Computed values

- As2 Sb2 Se1 Te2 (#11): HSE (remark: doubtful: it includes the strain energy of another functional's geometry) formation energy per atom 0.0 eV/atom